- α-quartz silicon dioxide, (Hf_Si + Va_Si) complex: DFT-HSE06 (remark: a lower state of Hf_Si–v_Si(+1) may be missing; Hf_Si–v_Si can rearrange into a lower defect) donor level (+/0) above E_v 1.00 eV, donor level (+/0) below E_c 6.79 eV